Calculated properties

Rh lattice-matched in-plane to an Fe(110) substrate by DFT (PBEsol) (remark: the same calculation in r2SCAN+rVV10 missed its lab check on wetting; a layer relaxed to another structure in this method) => energy per atom to add ML 1, referenced to strain-free bulk metal (negative if wetting) 0.18 eV, differential formation energy per atom of monolayer 2 (reference: unstrained bulk metal) 0.69 eV, differential formation energy per atom of monolayer 3 (reference: unstrained bulk metal) 0.61 eV, change in surface free energy from the first ML at 0 K, with the metal chemical potential set to the bulk metal 0.53 J m-2, −E_ads per atom for the first monolayer, relative to free atoms (positive = bound) 6.49 eV, energy per atom for the first ML to go subsurface, under the outermost substrate layer 0.41 eV
coherent epitaxial Os layer on clean ZrN(100) by DFT (PBEsol) (remark: the same calculation in r2SCAN+rVV10 missed its lab check on wetting) => energy per atom to add ML 1, referenced to strain-free bulk metal (negative if wetting) 2.71 eV, differential formation energy per atom of monolayer 2 (reference: unstrained bulk metal) 0.11 eV, differential formation energy per atom of monolayer 3 (reference: unstrained bulk metal) 0.69 eV, change in surface free energy from the first ML at 0 K, with the metal chemical potential set to the bulk metal 4.14 J m-2, −E_ads per atom for the first monolayer, relative to free atoms (positive = bound) 6.75 eV
pseudomorphic Co on monolayer h-BN by rev-vdW-DF2 (remark: the same calculation in r2SCAN+rVV10 missed its lab check on wetting) => energy per atom to add ML 1, referenced to strain-free bulk metal (negative if wetting) 1.63 eV, differential formation energy per atom of monolayer 2 (reference: unstrained bulk metal) -0.29 eV, differential formation energy per atom of monolayer 3 (reference: unstrained bulk metal) 0.05 eV, change in surface free energy from the first ML at 0 K, with the metal chemical potential set to the bulk metal 4.78 J m-2, −E_ads per atom for the first monolayer, relative to free atoms (positive = bound) 3.54 eV
Cu lattice-matched in-plane to an Ir(100) substrate by RPBE (remark: the same calculation in r2SCAN+rVV10 missed its lab check on wetting) => energy per atom to add ML 1, referenced to strain-free bulk metal (negative if wetting) -0.52 eV, differential formation energy per atom of monolayer 2 (reference: unstrained bulk metal) 0.04 eV, differential formation energy per atom of monolayer 3 (reference: unstrained bulk metal) -0.01 eV, change in surface free energy from the first ML at 0 K, with the metal chemical potential set to the bulk metal -1.10 J m-2, −E_ads per atom for the first monolayer, relative to free atoms (positive = bound) 3.56 eV, energy per atom for the first ML to go subsurface, under the outermost substrate layer 1.07 eV
Pt lattice-matched in-plane to an V(110) substrate by r2SCAN+rVV10 (remark: this method missed its lab check on wetting; the program warned about an electronic state; the slab's magnetism may be an artefact) => energy per atom to add ML 1, referenced to strain-free bulk metal (negative if wetting) -1.13 eV, differential formation energy per atom of monolayer 3 (reference: unstrained bulk metal) 0.34 eV, change in surface free energy from the first ML at 0 K, with the metal chemical potential set to the bulk metal -2.89 J m-2, −E_ads per atom for the first monolayer, relative to free atoms (positive = bound) 7.24 eV
Pd lattice-matched in-plane to an Rh(100) substrate by RPBE (remark: the same calculation in r2SCAN+rVV10 missed its lab check on wetting; this method wrongly makes the bulk metal magnetic) => energy per atom to add ML 1, referenced to strain-free bulk metal (negative if wetting) -0.33 eV, differential formation energy per atom of monolayer 2 (reference: unstrained bulk metal) 0.00 eV, differential formation energy per atom of monolayer 3 (reference: unstrained bulk metal) 0.04 eV, change in surface free energy from the first ML at 0 K, with the metal chemical potential set to the bulk metal -0.72 J m-2
Fe lattice-matched in-plane to an Re(0001) substrate by r2SCAN+rVV10 (remark: this method missed its lab check on wetting) => energy per atom to add ML 1, referenced to strain-free bulk metal (negative if wetting) 0.16 eV, differential formation energy per atom of monolayer 2 (reference: unstrained bulk metal) -0.02 eV, differential formation energy per atom of monolayer 3 (reference: unstrained bulk metal) 0.19 eV, change in surface free energy from the first ML at 0 K, with the metal chemical potential set to the bulk metal 0.39 J m-2, −E_ads per atom for the first monolayer, relative to free atoms (positive = bound) 4.72 eV, energy per atom for the first ML to go subsurface, under the outermost substrate layer 0.40 eV
pseudomorphic Ru on Cu(100) by DFT (PBEsol) (remark: the same calculation in r2SCAN+rVV10 missed its lab check on wetting) => energy per atom to add ML 1, referenced to strain-free bulk metal (negative if wetting) 1.02 eV, differential formation energy per atom of monolayer 2 (reference: unstrained bulk metal) 0.42 eV, differential formation energy per atom of monolayer 3 (reference: unstrained bulk metal) 0.32 eV, change in surface free energy from the first ML at 0 K, with the metal chemical potential set to the bulk metal 2.57 J m-2, −E_ads per atom for the first monolayer, relative to free atoms (positive = bound) 6.75 eV, energy per atom for the first ML to go subsurface, under the outermost substrate layer -0.24 eV
coherently strained W film on a WS2 monolayer by DFT (PBEsol) (remark: the same calculation in r2SCAN+rVV10 missed its lab check on wetting) => energy per atom to add ML 1, referenced to strain-free bulk metal (negative if wetting) 3.37 eV, differential formation energy per atom of monolayer 2 (reference: unstrained bulk metal) -0.17 eV, differential formation energy per atom of monolayer 3 (reference: unstrained bulk metal) 0.88 eV, change in surface free energy from the first ML at 0 K, with the metal chemical potential set to the bulk metal 6.30 J m-2, −E_ads per atom for the first monolayer, relative to free atoms (positive = bound) 5.77 eV
Os lattice-matched in-plane to an Ti(0001) substrate by r2SCAN+rVV10 (remark: this method missed its lab check on wetting; the slab's magnetism may be an artefact; includes a change of the substrate itself) => energy per atom to add ML 1, referenced to strain-free bulk metal (negative if wetting) 0.05 eV, differential formation energy per atom of monolayer 2 (reference: unstrained bulk metal) 1.08 eV, change in surface free energy from the first ML at 0 K, with the metal chemical potential set to the bulk metal 0.11 J m-2, −E_ads per atom for the first monolayer, relative to free atoms (positive = bound) 8.51 eV, energy per atom for the first ML to go subsurface, under the outermost substrate layer -0.42 eV
Ti lattice-matched in-plane to an Pd(110) substrate by DFT (PBEsol) (remark: the same calculation in r2SCAN+rVV10 missed its lab check on wetting) => energy per atom to add ML 1, referenced to strain-free bulk metal (negative if wetting) -1.18 eV, change in surface free energy from the first ML at 0 K, with the metal chemical potential set to the bulk metal -1.78 J m-2, −E_ads per atom for the first monolayer, relative to free atoms (positive = bound) 7.00 eV, energy per atom for the first ML to go subsurface, under the outermost substrate layer -0.83 eV
Os lattice-matched in-plane to an Zn(0001) substrate by DFT (PBEsol) (remark: the same calculation in r2SCAN+rVV10 missed its lab check on wetting) => energy per atom to add ML 1, referenced to strain-free bulk metal (negative if wetting) 1.41 eV, differential formation energy per atom of monolayer 2 (reference: unstrained bulk metal) 0.23 eV, differential formation energy per atom of monolayer 3 (reference: unstrained bulk metal) 0.11 eV, change in surface free energy from the first ML at 0 K, with the metal chemical potential set to the bulk metal 3.86 J m-2, −E_ads per atom for the first monolayer, relative to free atoms (positive = bound) 8.06 eV, energy per atom for the first ML to go subsurface, under the outermost substrate layer -0.63 eV
Ti lattice-matched in-plane to an W(110) substrate by RPBE (remark: the same calculation in r2SCAN+rVV10 missed its lab check on wetting) => energy per atom to add ML 1, referenced to strain-free bulk metal (negative if wetting) -0.63 eV, differential formation energy per atom of monolayer 2 (reference: unstrained bulk metal) 0.09 eV, differential formation energy per atom of monolayer 3 (reference: unstrained bulk metal) 0.09 eV, change in surface free energy from the first ML at 0 K, with the metal chemical potential set to the bulk metal -1.39 J m-2, −E_ads per atom for the first monolayer, relative to free atoms (positive = bound) 5.44 eV, energy per atom for the first ML to go subsurface, under the outermost substrate layer 0.41 eV
pseudomorphic Ru on Os(0001) by rev-vdW-DF2 (remark: the same calculation in r2SCAN+rVV10 missed its lab check on wetting) => energy per atom to add ML 1, referenced to strain-free bulk metal (negative if wetting) -0.14 eV, differential formation energy per atom of monolayer 2 (reference: unstrained bulk metal) 0.03 eV, differential formation energy per atom of monolayer 3 (reference: unstrained bulk metal) -0.01 eV, change in surface free energy from the first ML at 0 K, with the metal chemical potential set to the bulk metal -0.35 J m-2, −E_ads per atom for the first monolayer, relative to free atoms (positive = bound) 7.30 eV, energy per atom for the first ML to go subsurface, under the outermost substrate layer 0.13 eV
pseudomorphically strained Ag thin film on an adsorbate-free Ti-terminated TiN(111) substrate by DFT (PBEsol) (remark: the same calculation in r2SCAN+rVV10 missed its lab check on wetting; the slab's magnetism may be an artefact) => energy per atom to add ML 1, referenced to strain-free bulk metal (negative if wetting) -0.59 eV, differential formation energy per atom of monolayer 2 (reference: unstrained bulk metal) -0.01 eV, differential formation energy per atom of monolayer 3 (reference: unstrained bulk metal) 0.07 eV, change in surface free energy from the first ML at 0 K, with the metal chemical potential set to the bulk metal -1.21 J m-2, −E_ads per atom for the first monolayer, relative to free atoms (positive = bound) 3.67 eV
Ti lattice-matched in-plane to an Ir(100) substrate by r2SCAN+rVV10 (remark: this method missed its lab check on wetting) => energy per atom to add ML 1, referenced to strain-free bulk metal (negative if wetting) -1.28 eV, differential formation energy per atom of monolayer 2 (reference: unstrained bulk metal) 0.02 eV, differential formation energy per atom of monolayer 3 (reference: unstrained bulk metal) -0.05 eV, change in surface free energy from the first ML at 0 K, with the metal chemical potential set to the bulk metal -2.79 J m-2, −E_ads per atom for the first monolayer, relative to free atoms (positive = bound) 6.16 eV, energy per atom for the first ML to go subsurface, under the outermost substrate layer -0.81 eV
pseudomorphic W on Au(111) by RPBE (remark: the same calculation in r2SCAN+rVV10 missed its lab check on wetting) => energy per atom to add ML 1, referenced to strain-free bulk metal (negative if wetting) 1.96 eV, differential formation energy per atom of monolayer 2 (reference: unstrained bulk metal) -0.19 eV, differential formation energy per atom of monolayer 3 (reference: unstrained bulk metal) 0.49 eV, change in surface free energy from the first ML at 0 K, with the metal chemical potential set to the bulk metal 4.12 J m-2, −E_ads per atom for the first monolayer, relative to free atoms (positive = bound) 5.69 eV, energy per atom for the first ML to go subsurface, under the outermost substrate layer -0.86 eV
Pd lattice-matched in-plane to an Al(110) substrate by DFT (PBEsol) (remark: the same calculation in r2SCAN+rVV10 missed its lab check on wetting) => energy per atom to add ML 1, referenced to strain-free bulk metal (negative if wetting) -1.37 eV, differential formation energy per atom of monolayer 2 (reference: unstrained bulk metal) 0.11 eV, differential formation energy per atom of monolayer 3 (reference: unstrained bulk metal) 0.07 eV, change in surface free energy from the first ML at 0 K, with the metal chemical potential set to the bulk metal -1.92 J m-2, −E_ads per atom for the first monolayer, relative to free atoms (positive = bound) 5.81 eV, energy per atom for the first ML to go subsurface, under the outermost substrate layer -0.04 eV
coherently strained V film on fcc-Co(110) by DFT (PBEsol) (remark: the same calculation in r2SCAN+rVV10 missed its lab check on wetting) => energy per atom to add ML 1, referenced to strain-free bulk metal (negative if wetting) -0.06 eV, differential formation energy per atom of monolayer 2 (reference: unstrained bulk metal) 0.25 eV, differential formation energy per atom of monolayer 3 (reference: unstrained bulk metal) 0.16 eV, change in surface free energy from the first ML at 0 K, with the metal chemical potential set to the bulk metal -0.12 J m-2
Ir lattice-matched in-plane to an Ru(0001) substrate by DFT (PBEsol) (remark: the same calculation in r2SCAN+rVV10 missed its lab check on wetting) => energy per atom to add ML 1, referenced to strain-free bulk metal (negative if wetting) -0.29 eV, differential formation energy per atom of monolayer 2 (reference: unstrained bulk metal) 0.09 eV, differential formation energy per atom of monolayer 3 (reference: unstrained bulk metal) 0.03 eV, change in surface free energy from the first ML at 0 K, with the metal chemical potential set to the bulk metal -0.75 J m-2, −E_ads per atom for the first monolayer, relative to free atoms (positive = bound) 8.67 eV, energy per atom for the first ML to go subsurface, under the outermost substrate layer 0.32 eV
Pt lattice-matched in-plane to an Rh(100) substrate by r2SCAN+rVV10 (remark: this method missed its lab check on wetting) => energy per atom to add ML 1, referenced to strain-free bulk metal (negative if wetting) -0.38 eV, differential formation energy per atom of monolayer 2 (reference: unstrained bulk metal) 0.07 eV, differential formation energy per atom of monolayer 3 (reference: unstrained bulk metal) 0.07 eV, change in surface free energy from the first ML at 0 K, with the metal chemical potential set to the bulk metal -0.85 J m-2, −E_ads per atom for the first monolayer, relative to free atoms (positive = bound) 6.49 eV, energy per atom for the first ML to go subsurface, under the outermost substrate layer 0.39 eV
Ni lattice-matched in-plane to an Pd(111) substrate by DFT (PBEsol) (remark: the same calculation in r2SCAN+rVV10 missed its lab check on wetting) => energy per atom to add ML 1, referenced to strain-free bulk metal (negative if wetting) 0.49 eV, differential formation energy per atom of monolayer 2 (reference: unstrained bulk metal) 0.18 eV, differential formation energy per atom of monolayer 3 (reference: unstrained bulk metal) 0.30 eV, change in surface free energy from the first ML at 0 K, with the metal chemical potential set to the bulk metal 1.20 J m-2, −E_ads per atom for the first monolayer, relative to free atoms (positive = bound) 4.97 eV, energy per atom for the first ML to go subsurface, under the outermost substrate layer -0.42 eV
Rh lattice-matched in-plane to an Mo(100) substrate by rev-vdW-DF2 (remark: the same calculation in r2SCAN+rVV10 missed its lab check on wetting) => energy per atom to add ML 1, referenced to strain-free bulk metal (negative if wetting) -0.74 eV, change in surface free energy from the first ML at 0 K, with the metal chemical potential set to the bulk metal -1.20 J m-2, −E_ads per atom for the first monolayer, relative to free atoms (positive = bound) 6.85 eV, energy per atom for the first ML to go subsurface, under the outermost substrate layer 1.16 eV
coherently strained Ir film on a WSe2 monolayer by r2SCAN+rVV10 (remark: this method missed its lab check on wetting) => energy per atom to add ML 1, referenced to strain-free bulk metal (negative if wetting) 3.92 eV, differential formation energy per atom of monolayer 2 (reference: unstrained bulk metal) 0.65 eV, differential formation energy per atom of monolayer 3 (reference: unstrained bulk metal) 0.68 eV, change in surface free energy from the first ML at 0 K, with the metal chemical potential set to the bulk metal 6.66 J m-2, −E_ads per atom for the first monolayer, relative to free atoms (positive = bound) 3.66 eV